formula, space group, case, theory, remark, result
α-cristobalite SiO₂(101) surface with 4.9 single silanol groups per nm², -, "band of the O-C stretch of CH3 bonded to O (2 modes per cell) at the reacting site after the step O-H* + SiPh(OMe)3 → O-SiPh(OMe)2* + MeOH, A_cell = 1.6 nm²", DFT-PBEsol, "not checked against measurements; another conformer than in r2SCAN+rVV10; the product may have lower forms; rough, from few k-points", IR intensity per cell summed over both in-plane directions 430 km/mol
"thermal (plasma-free) ALD of W on W(110), WBr₅ + B₂H₆ chemistry", -, "doses: 10 Pa for 2 s then 100 Pa for 10 s, with 5 s purges", a mean-field microkinetic model on optB88-vdW//rev-vdW-DF2 (worse than guessing on published processes), "this model missed its lab check; self-limited growth, with solid WB favoured", net growth per cycle of tungsten at a deposition temperature of 300 °C 9.5 atoms/nm²
monoclinic HfO2, P21/c, "Ti on Hf's site next to a vacancy of O, on the O site with 4 Hf neighbours at a mean 2.20 Å, net spin 1 μB at charge -1 and 2 μB at charge -2", DFT (r2SCAN), -, ΔQ (-1/-2) 1.54 amu^½ Å; maximum displacement of any atom between the q = -1 and q = -2 geometries 0.13 angstrom
vitreous CaMgSi₂O₆, -, "reaction Ca-O + NH3 → Ca-NH2 + H-O of one molecule with one Ca-O bond, reacting bond 2.31 Å long, chosen for low transition-state and product energies, attacked atom Ca bonded to 6 O, leaving atom O bonded to 1 Si and 2 Ca, angles 108° and 132° to the bond", r2SCAN+rVV10, this method missed its lab check on reaction energies; a learned potential made the glass; other bonds change too; the search is unsure in glasses with a metal; the attacked bond doesn't fully break, overall reaction energy from the free gas molecule and guest-free glass to the product (negative if downhill) 0.41 eV
amorphous gallium zinc oxide (1:1 Ga:Zn) with one O replaced by Cl, -, at the oxygen site bound to gallium at 1.85 and 1.89 Å and to zinc at 1.97 Å before defect formation, HISS, a learned potential made the glass; not checked against measurements; one site in one model, "reaction energy E_r for occupying the vacant O site from ½Cl₂ (charge state going from 0 to +1, electron chemical potential at the CBM, negative if downhill) -1.39 eV; reaction energy E_r for occupying the vacant O site from ½Cl₂ (charge state going from +2 to +1, electron chemical potential at the CBM, negative if downhill) -2.18 eV"
the reaction SiH2F* → SiHF* + H* on Pt(111), -, -, harmonic transition-state theory on optB88-vdW//rev-vdW-DF2, the same calculation in rev-vdW-DF2 missed its lab check on barriers; the saddle is mainly another motion than the bond's breaking, "log10 of the forward rate coefficient in s⁻¹ at 200 °C 11.9; log10 of the forward rate coefficient in s⁻¹ at 300 °C 11.9; log10 of the forward rate coefficient in s⁻¹ at 400 °C 12.0; log10 of the site-normalized backward rate constant in s⁻¹ at unit coverages, 300 °C 3.6"
amorphous gallium-zinc oxide (5:1 Ga:Zn), -, "O atom (bonded to 2 Ga and 1 Zn; 3.50 Å from the defect) at interstitial H (charge -1; as H on metal; nearest metals Zn at 1.7 Å, Ga at 1.7 Å, Zn at 2.5 Å, Ga at 2.9 Å and Ga at 3.1 Å)", DFT (r2SCAN), such values missed their lab check; a learned potential made the glass; usually not the lowest form at this charge, C_Q(¹⁷O) -5.34 MHz; asymmetry parameter of the nuclear quadrupole interaction 0.47
elementary step SiCl₄* → SiCl₃* + Cl* on δ-phase Ni₂Si(100) in the b < a < c axis setting (Ni termination) with Si pre-adsorbed at 15.3 per nm², -, lateral cell area: 1.05 nm², optB88-vdW//rev-vdW-DF2, the same calculation in rev-vdW-DF2 missed its lab check on clean surfaces' barriers, energy barrier for the surface reaction from the adsorbed initial state 0.70 eV; reverse activation barrier from the separately adsorbed products 1.62 eV; transition-state energy relative to the gas-phase reactant 0.10 eV
reduced-density amorphous InGaZnO₄ (ρ = 4.75 g cm⁻³), -, "O atom (neighbours Ga at 1.81 Å (which has 4 O), In at 2.12 Å (6 O), In at 2.15 Å (6 O); 1.58 Å from the defect) at an O vacancy (charge +2; the missing O was bonded to 3 In and 1 Ga; nearest metals In at 2.0 Å, Ga at 2.2 Å, In at 2.4 Å, In at 2.8 Å and Zn at 3.5 Å)", r2SCAN with a full core hole, such values missed their lab check; a learned potential made the glass, change in oxygen K-edge X-ray absorption onset energy from that of the same atom without the defect -0.41 eV; centre-of-gravity shift of the O K-edge absorption spectrum with respect to the same atom in the defect-free cell 0.06 eV
amorphous indium-gallium oxide (1:2 In:Ga), -, "O atom (neighbours Ga at 1.80 Å (which has 4 O), Ga at 1.86 Å (4 O), In at 2.22 Å (5 O)), non-defective cell, melt-quench realization 8, spectrum broadened by 1 eV, photon energies calibrated using the experimental ZnO peak", r2SCAN with half a core hole, such values missed their lab check; a learned potential made the glass, oxygen K-edge XAS onset (0.25 Mb cross-section threshold) 532.32 eV; normalized first moment of the O K-edge XAS spectrum over 528–548 eV 539.18 eV; O K-edge NEXAFS peak position (1st of 2) 534.6 eV; O K-edge absorption peak energy (2nd of 2 peaks) 537.7 eV
4H-SiC, -, "hydrogen in an interstitial position neighboring a carbon-site vacancy (Hᵢ–V(C)), C_h site, net magnetic moment 0 μB at q = +3 and 1 μB at q = +2, not the lowest-energy form but a metastable one at q = +3", HISS, one charge is never the lowest (negative U), ΔQ (+3/+2) 1.56 amu^½ Å; maximum displacement of any atom between the q = +3 and q = +2 geometries 0.77 angstrom
Si diffusion along the Σ3 (112)[1-10] symmetric tilt grain boundary in fcc Rh, -, -, DFT-PBEsol, the same calculation in r2SCAN missed its lab check, migration barrier of the Si_Rh–V_Rh complex in the [11̄0] direction 1.02 eV; migration barrier of the Si_Rh–V_Rh complex in the [111̄] direction 0.98 eV; energy barrier for Si interstitial or interstitialcy migration along [11̄0] 1.40 eV; energy barrier for Si interstitial or interstitialcy migration along [111̄] 2.40 eV
amorphous Al2O3 on amorphous InGaZn4O7, -, O atom (bonded to 3 Al at 1.73 to 2.00 Å; 2.4 Å from the defect's centre; 2.1 Å into the amorphous Al2O3 from the interface) at Zn on Al's site (charge -1; 0.2 Å into the amorphous InGaZn4O7 from the interface) in a stack, HSE06 ΔSCF, atoms' shifts narrowly missed their lab check; one small model of the interface, O 1s core-level shift relative to the same atom in the defect-free structure -0.74 eV
reaction Ir(MeCp)(cod)* → Ir(cod)* + (MeCp)* on Ir(211) precovered with 5.5 H per nm², -, "1.82 nm² cell, cod: 1,5-cyclooctadiene", harmonic transition-state theory on rev-vdW-DF2, "this method missed its lab check on clean surfaces' barriers; any barrier to entering the layer is left out; may be too fast, as any rise to the separated fragments isn't counted", "log10 of the reactive uptake coefficient at 300 °C, excluding site blocking by the layer 0.0"
bond-breaking step that turns adsorbed CH₃C(CH₃)CH₃ into adsorbed CH₃C(CH₂)CH₃ plus hydrogen adatom on Hf/N-terminated HfN(100), -, -, rev-vdW-DF2, not checked against measurements, reaction energy with each species adsorbed separately 0.32 eV
Ti₅Si₃, P6₃/mcm, "magnesium incorporated on the titanium sublattice (Mg(Ti)), lowest-energy inequivalent site, rich limits bounded by the elemental phases or spontaneous vacancy formation, competing compounds not considered", DFT (r2SCAN), not checked against measurements, "defect formation energy of dissolved Mg, Ti-rich chemical potentials, bulk Mg reference 1.45 eV; defect formation energy of dissolved Mg, Si-rich chemical potentials, bulk Mg reference 0.15 eV"
Ni(tmeda)Cl₂* + AlI₂* → Ni(tmeda)Cl* + AlClI₂* on Al-terminated Ni₂Al₃(101̄1), -, tmeda: tetramethylethylenediamine, rev-vdW-DF2, this method puts whole depositions too far uphill, reaction energy with each species adsorbed separately -0.69 eV
α-AlF₃(011̄2) (CN = 5 site), -, "ligand transfer F* + BCl3 → Cl* + BFCl2, which hands Cl to a top Al atom (originally bonded to 5 F), A = 1.92 nm² per surface cell", ωB97M-V//r2SCAN+rVV10, not checked against measurements; the ligand ends on another atom, reaction energy from the strongest-bound state located to the separated products 1.21 eV
amorphous indium-gallium oxide (3:1 In:Ga), -, "O atom (bonded to 3 In and 1 Ga; 3.93 Å from the defect) at interstitial H (charge +1; as a hydroxyl; nearest metals In at 2.4 Å, In at 2.6 Å, Ga at 2.8 Å, In at 2.8 Å and In at 3.0 Å)", HSE06 on r2SCAN geometries, such values missed their lab check; a learned potential made the glass; includes a lasting rearrangement of the glass, C_Q(¹⁷O) 1.92 MHz
H-capped Si(111) (every first-layer Si bearing a single H), -, "ordered monolayer of the alkene C8H3F5 (Si-H* + R-CH=CH2 → Si-CH2CH2R*, R = pentafluorophenyl), coverage 3.91 molecules nm⁻², 2 per surface cell", rev-vdW-DF2, this kind of calculation missed its lab check; such changes were mostly too negative, coating-induced vacuum level shift without band bending 1.01 eV
surface reaction Si₃H₈* → SiH₃SiH₂* + SiH₃* on the Si termination of HfSi(210) indexed with b < c < a, -, -, rev-vdW-DF2, this method missed its lab check, transition-state energy relative to the gas-phase reactant -2.46 eV
"solid Mn(C10H27Si3)(C9H21Si2) (C10H27Si3 has SMILES C[Si](C)(C)[C-]([Si](C)(C)C)[Si](C)(C)C, C9H21Si2 has SMILES C[Si](C)(C)C=C[CH-][Si](C)(C)C)", -, "molecular crystal, space group P1̄, Z = 2 in the primitive cell", r2SCAN-D4//rev-vdW-DF2, the same calculation in rev-vdW-DF2 missed its lab check on differences between like compounds, electronic energy change on sublimation (no vibrational terms) 122.2 kJ mol⁻¹; heat of sublimation at 298 K 119.1 kJ mol⁻¹; D4 London dispersion contribution to the sublimation energy (no vibrations) 92.7 kJ mol⁻¹
unmodified GaN (101̄0) surface, -, "ordered monolayer of the carboxylic acid C12H22O2 (R-COOH → RCOO* + H*, R = undec-10-enyl, H* on a surface anion)", r2SCAN+rVV10 on rev-vdW-DF2 geometries, "not checked against measurements; a small difference, which magnifies errors", "reaction energy ΔE_r per molecule inserted into the monolayer (from 2.43 to 3.04 molecules/nm², negative if downhill) -4.7 eV; reaction energy ΔE_r per molecule inserted into the monolayer (from 3.04 to 4.06 molecules/nm², negative if downhill) -3.0 eV"
zinc-blende GeSi, F4̄3m, "tungsten incorporated on the silicon sublattice (W(Si)), ordered configuration, -1 charge state, spin moment 1 μ_B, carrier scattering excluded, defect density 1e20 cm⁻³", r2SCAN + T-matrix and Boltzmann transport, "this method missed its lab check on dopants that give free carriers; leaves out scattering by the defect's spin or reorientation; the real, disordered material conducts heat much less well; the force constants are rough; sensitive to a small gap between the defect's levels", average inverse relaxation time for phonon-defect scattering at 0.5 THz (mass term only) 0.048 ns⁻¹; average inverse relaxation time for phonon-defect scattering at 1 THz (mass term only) 1.0 ns⁻¹; average inverse relaxation time for phonon-defect scattering at 1.5 THz (mass term only) 11 ns⁻¹; average inverse relaxation time for phonon-defect scattering at 2 THz (mass term only) 140 ns⁻¹; average inverse relaxation time for phonon-defect scattering at 3 THz (mass term only) 56 ns⁻¹; average inverse relaxation time for phonon-defect scattering at 4 THz (mass term only) 37 ns⁻¹
NH₂ adsorbed on As-S dimer-terminated GaAs(100)-(2×2), -, associative (non-dissociative) adsorption at 0.78 nm⁻², ωB97M-V//r2SCAN+rVV10, not checked against measurements; a bond of the surface opens, "energy of adsorption, negative when adsorption is favorable -1.86 eV"
the gas-phase dissociative electron attachment e⁻ + NbF4(NHtBu) → NbF4 + NHtBu⁻, -, -, r2SCAN-D4//ωB97X-D3(BJ), not checked against measurements, thermochemical threshold E_th(0 K) 2.69 eV
perovskite BaTiO3 with 1 Ga for Ti and 1 interstitial H in 8 formula units, -, "lowest arrangement found, stress-free, space group P1, pseudocubic axes a ≤ b ≤ c", r2SCAN+rVV10, not checked against measurements, cell parameter a 3.962 angstrom; b-axis length 4.029 angstrom; unit-cell edge length c 4.045 angstrom; unit-cell volume per formula unit (V/Z) 64.58 Å³; average M–X–M angle between connected octahedra 173.4 degrees; greatest deviation of any interaxial angle from 90° 0.3 degrees
vitreous In₂O₃, -, "reaction In-O + NH3 → In-NH2 + H-O of one molecule with one In-O bond, at a 2.24 Å In–O bond taken as representative, attacked In coordinated to 6 O, leaving O to 4 In at angles of 99°, 100° and 103° to the bond, FS", r2SCAN+rVV10, a learned potential made the glass; other bonds change too; the attacked bond doesn't fully break, In···O separation of the attacked centre and the leaving atom 2.22 angstrom; In–N distance (attacked atom to the molecule's N) 2.22 angstrom; N(molecule)–H(transferred) distance 3.20 angstrom; leaving O–transferred H separation 1.04 angstrom
amorphous indium-zinc oxide (2:1 In:Zn), -, "O atom (of a hydroxyl; neighbours In at 2.17 Å (which has 5 O), In at 2.19 Å (6 O); H at 0.991 Å; 0.99 Å from the defect) at interstitial H (charge +1; as a hydroxyl; nearest metals In at 2.4 Å, In at 2.7 Å, In at 2.8 Å, In at 2.9 Å and In at 3.3 Å), broadened by 1 eV, energy scale aligned to the experimental peak of ZnO", r2SCAN with half a core hole, such values missed their lab check; a learned potential made the glass, oxygen K-edge XAS onset (0.25 Mb cross-section threshold) 532.99 eV; normalized first moment of the O K-edge XAS spectrum over 528–548 eV 539.88 eV; O K-edge NEXAFS peak position (1st of 2) 538.0 eV; O K-edge absorption peak energy (2nd of 2 peaks) 540.3 eV
oxygen vacancy with 2 adjacent Hf replaced by 2 Al near the interface between amorphous HfO₂ and amorphous InGaZnO₄, -, "a-HfO₂ side of interface 1, d = 5.7 Å", hybrid DFT (HSE06), one site in one model, net spin polarization N↑ − N↓ in charge state +4 0.00 μB
"one Ta atom on free-standing pristine monolayer WSe₂ in the 1H phase, under 6% biaxial tension", -, -, HSE06+rVV10 on r2SCAN+rVV10 geometries, not checked against measurements, through-plane migration barrier across the sheet from the deepest site 5.47 eV
Pbcn ZrO₂ (110) slab in vacuum (6 cation layers), -, "symmetry-restricted bare slab, Miller indices for a 5.0 × 5.6 × 5.2 Å cell", r2SCAN+rVV10, not checked against measurements; the Pbcn crystal isn't quite a minimum; keeps its phase only while its symmetry is held, average bond length of 2-fold coordinated surface O 2.01 angstrom; mean QTAIM charge of surface O with 2 nearest-neighbour cations -1.26 e; average bond length of 3-fold coordinated surface O 2.10 angstrom; mean QTAIM charge of surface O with 3 nearest-neighbour cations -1.35 e